Calculated properties

formula & symmetry & system & functional & remark & result \\
\hline
a-SiO2 surface at a coverage of 4.1 F nm⁻² & - & etch step (*O)2SiF2 + CF3(g) → (*O)SiF2(CF3) + *O• (CF3• breaking the Si-O back bond, from the Si side), initial bonds (Å) of one Si at the site: F 1.56, F 1.58, O 1.60, O 1.61, bond broken: 1.61 Å, cell area: 1.45 nm² & transition-state theory on HSE06-D3(BJ)//r²SCAN+rVV10 with a ωB97M-V cluster correction & r2SCAN+rVV10 missed its lab check on barriers; a lower path may exist; one patch of a glass that a learned potential made; one site of one small amorphous model; semilocal DFT tends to lower or remove radicals' barriers; the surface is metastable, as it has a lower form & log10 of the rate constant of crossing the barrier in s⁻¹ (from the adsorbed state, 25 °C) -36.0; log10 of the rate constant of crossing the barrier in s⁻¹ (from the adsorbed state, 250 °C) -15.4 \\
CH3CH2OH(ads) → CH3CHOH(ads) + H(ads) on Ir(111) at a CO precoverage of 7.8 nm⁻² & - & simulation cell of 1.03 nm² in the surface plane & RPBE//rev-vdW-DF2 & the layer rearranges into a higher form than its reference, and a lower one may exist; the reactant is unbound in this method, so this means little & activation barrier from the adsorbed reactant 1.45 eV \\
Zr-doped 2H-MoS2 (P63/mmc, 12.5% of Mo sites substituted, 2.3×10²¹ cm⁻³) & - & layered bulk, periodic dopants (q = 0), undoped r2SCAN+rVV10 cell, w/o SOC & LAK on r²SCAN+rVV10 geometries & not checked against measurements & dopant scattering potential for holes (rms matrix element times cell volume, between states 1.14 Å⁻¹ apart and 0.90 eV from the band edge) 88 eV Å³ \\
WSe2 & - & Se knock-on, 2H, bonded to 3 W, 150 atoms at 0 K, r2SCAN+rVV10 lattice, kick [-1 0.24 0.76 0.03], 38° off bond, 1.0 Å impact parameter with the Se atom 3.1 Å ahead, one run after a 27.1 eV kick & r²SCAN molecular dynamics & - & kinetic energy of the struck atom (at 61.49 fs) 5.13 eV; kinetic energy of the struck atom (at 93.31 fs) 1.14 eV; kinetic energy of the struck atom (at 141.98 fs) 1.41 eV; kinetic energy of the struck atom (at 206.88 fs) 0.62 eV; kinetic energy of the struck atom (at 311.6 fs) 0.36 eV; kinetic energy of the struck atom (at 463.81 fs) 0.53 eV \\
4H-SiC & - & defect pair of a fluorine substitutional on carbon and a carbon antisite on the silicon site, Si at the h site, C at the k site, total moment 0 μB for q = +3 and 1 μB for q = +2, metastable geometry for q = +3 & DD-r²SCAN + one-dimensional multiphonon theory with HSE06 coupling & the repulsion is overstated; such values missed their lab check badly, and real capture can be far faster & direct multiphonon capture cross-section at 300 K (hole capture at charge +2) 5.8e-22 cm² \\
the gas-phase protolysis Al(CH3O)(CH3)Cl + CH3OH → Al(CH3O)2Cl + CH4 & - & - & r²SCAN-D4//ωB97X-D3(BJ) & the same calculation in ωB97M-V missed its lab check on activation energies & activation enthalpy at 298 K (from separated reactants, singlet path) -32.1 kJ/mol \\
MoOCl3 on Cl-precovered Mo(110) (8.0 Cl/nm²) & - & simulation cell of 1.12 nm² in the surface plane & RPBE//rev-vdW-DF2 & the same calculation in rev-vdW-DF2 missed its lab check on clean surfaces; the layer rearranges into a higher form than its reference, and a lower one may exist & adsorption energy (negative if bound) 1.84 eV \\
lutetium-doped tetragonal HfO2 (space group P42/nmc) with Lu on 6.25% of its cation sites and compensating vacancies on 1.56% of its O sites & - & film constrained in plane to the (001) net of the polar phase, biaxially strained by +2%, own lowest-energy orientation, alloy modeled by one Hf30Lu2O63 SQS & r²SCAN+rVV10 & not checked against measurements; the tetragonal cell is distorted, and is tetragonal only on average & shortest edge of the pseudocubic cell 5.067 Å; middle edge of the pseudocubic cell 5.130 Å; longest edge of the pseudocubic cell 5.343 Å \\
an O vacancy near the interface of amorphous SiO2 on β-Ga2O3(-201) & - & 1.2 Å into the β-Ga2O3 from interface 2, at a site bonded to 3 Ga + 1 Si & TASK & one site in one model; shallow levels aren't counted & stable charge with the Fermi level at the VBM of β-Ga2O3 2 e; stable charge with the Fermi level at the CBM of β-Ga2O3 0.00 e \\
MgZnO2 & Pmc21 & Si on Zn's site, an ordered alloy, with the pure elements as reservoirs & HSE06 & not checked against measurements & formation energy with Fermi level in mid gap -4.00 eV; most stable charge with Fermi level in mid gap 2 e; formation energy with Fermi level at valence band top (charge +2) -7.87 eV \\
monoclinic ZrO2 & P21/c & Os on Zr's site, charge +1, spin 3/2, about C1 symmetry, nucleus: Os with 6 O at 1.90 to 2.04 Å, part of the defect and with the most spin & PBEsol on HSE06 geometries & transition-metal guests' couplings missed their lab check; much of the isotropic part may be the PAW potential's error; the PAW potential made test molecules' isotropic parts too large; the orbital term is left out, and may be large; the isotropic part lacks core polarization & isotropic ¹⁸⁹Os hyperfine coupling a -181 MHz \\
intermediate in the aqueous oxidation of the Si-H bond of Si(SiH3)3-H (a cluster model of silicon) by H2O2 & - & 2 further explicit waters, etchant at 1 mol/L, multistep oxidation; at this point: adduct & B3LYP-D4/C-PCM & - & Si-H distance (bond to the leaving group) 1.576 Å; Si-O distance (new bond) 1.972 Å; angle between the new bond and the bond to the leaving group 172 degrees \\
freestanding (100)-oriented HfO2 thin film 6 cation layers thick, cut from the ferroelectric orthorhombic Pca2_1 phase & - & polar axis c, 1×2 cell, bare, doped with 1 N for O and 1 F for O per 51 Å² cell, dopants in the outermost cation layer & r²SCAN+rVV10 & not checked against measurements & shortest distance from N to F 3.02 Å; mean change in the bond vectors far from the dopants 0.01 Å \\
In_5/TiO2(110) (rutile, clean surface) & - & without surface reaction & rev-vdW-DF2 & the same calculation in r2SCAN+rVV10 missed its lab check; a larger cell may hold a lower, longer shape; depends on the slab's thickness & energy of the heaped or upright form less the flat-lying form 0.74 eV \\
GaN(0001) with 75% of the surface Ga atoms terminated by OH and 25% by H2O, after adsorption of 1.9 HCl/nm² & - & lateral cell area of 1.05 nm² & RPBE//r²SCAN+rVV10 & a rebuilt layer, which a real surface needn't reach; the polar slab has an unscreened field; the starting surface has a lower form & shift of the vacuum level from the unmodified surface (against the potential deep in the slab) 0.42 eV \\
adsorbate-free Al(111) & - & surface Al atom (bonded to 9 Al, and to O of the adsorbate; level with the adsorbate-free surface's top heavy atom) beside reacted W(CO)6 (split into C6O5W (on Al) and O (on Al)), surface concentration Γ = 0.91 nm⁻² & r²SCAN ΔSCF on r²SCAN+rVV10 geometries & its lab check passed, but had no case like this; other products may be lower & core-level Al 2p3/2 binding energy (from the Fermi level, calibrated to one measured line) 73.08 eV; core-level Al 2p3/2 binding-energy shift (relative to the substrate's own line) 0.43 eV; initial-state part of the Al 2p3/2 shift (relative to the substrate's own line) 0.31 eV; final-state (screening) part of the Al 2p3/2 shift (relative to the substrate's own line) 0.12 eV \\
Sn-O bond breaking by F⁻(aq) in SnO2 modeled as a Sn(OH)3-OSn(OH)3 cluster & - & microsolvated by 4 extra waters, 1 mol/L etchant, metal binds the entering ligand first & LC-ωPBE-D3(BJ)/SMD//B3LYP-D4 & this method missed its lab check; the change with temperature is unreliable; the metal has fewer neighbors than in many solids, so may react far more easily than its film; the metal may hold too few waters; ωB97M-V's barriers on metals are below measured ones; forms with a further bridge, which can be much lower, were left out & log10 of the Eyring rate per bond in s⁻¹ (80 °C, 1 mol/L of etchant) 4.5 \\
theta-TaN & - & defect pair of a tantalum-site vacancy and a chromium substitutional on tantalum, lowest-energy state along the hop path & PBEsol & not checked against measurements & relaxation volume -8.4 Å³; local moment on the solute 0.0 μB; change in the total moment from the defect 0.0 μB \\
Y2O3 in its bulk form & Ia-3 & etch reaction 1/2 Y2O3(s) + 3 HCl(g) + DME(g) → YCl3(DME)(g) + 1.5 H2O(g) (DME = 1,2-dimethoxyethane) & r²SCAN+rVV10 & - & overall reaction energy per atom removed -0.90 eV \\
amorphous In-Zn mixed oxide with a molar In-to-Zn ratio of 2:1 & - & In atom (bonded to 5 O; to 6 O without the defect; 2.39 Å from the defect) at an O vacancy (charge +2; the missing O was bonded to 3 In; nearest metals In at 2.3 Å, In at 2.3 Å, In at 2.4 Å, Zn at 3.1 Å and In at 3.6 Å) & r2SCAN & such values missed their lab check, which had only other elements; a learned potential made the glass & quadrupole coupling C_Q of ¹¹⁵In 259 MHz; field-gradient asymmetry η 0.46 \\
solid Al2(CH2SiMe3)4(OiPr)2 (CH2SiMe3 has SMILES C[Si](C)(C)[CH2-]) & - & molecular crystal, P-1 symmetry, primitive-cell Z = 2, hypothetical structure with the In analogue as template & rev-vdW-DF2 & - & density 1.042 g/cm³ \\
CH2CHCH2 adsorbed on the Al/Cu-terminated (101) surface of θ-CuAl2 & - & - & optB88-vdW//rev-vdW-DF2 & the same calculation in rev-vdW-DF2 missed its lab check; the surface itself rearranges & formation energy (against CH4(g) and H2(g)) 2.60 eV \\
substrate-free ZrO2 film 6 cation layers thick, cut parallel to the (001) plane of the antipolar Pbca crystal & - & a × b × c = 10.1 × 5.3 × 5.1 Å for indexing, unterminated, 1 La_Zr and 1 H_i in a 53 Å² surface cell, dopants in the sub-surface cation layer & r²SCAN on r²SCAN+rVV10 geometries & not checked against measurements & solution energy (taking up hexagonal La2O3 and H2O and giving off monoclinic ZrO2) -0.701 eV per La; change on doping in the vacuum-level step (face near the dopants minus far face) 0.07 eV \\
SiO2-covered 4H-SiC(1-100) & - & Si atom (bonded to 2 O at 1.64 to 1.66 Å, 1 C at 1.87 Å and 1 Si at 2.51 Å; 1.5 Å from the defect's centre; 0.4 Å into the amorphous SiO2 from the interface) at an O vacancy (charge 0; 0.3 Å into the amorphous SiO2 from the interface) in a stack & r²SCAN ΔSCF on HSE06 geometries & atoms' shifts narrowly missed their lab check; one small model of the interface; the frozen core made Si's shifts 12% too large in test molecules; includes this model's interface dipole & core-level Si 2p binding-energy shift (relative to the mean line inside the 4H-SiC without the defect) 0.87 eV \\